| compound | symmetry | theory | Hf magnetic moment [μB] | Zr magnetic moment [μB] | Fe magnetic moment [μB] | Cu magnetic moment [μB] |
|---|---|---|---|---|---|---|
| HfZrFeCu | F-43m, #216 | r2SCAN | -0.31 | -0.36 | 1.66 | -0.07 |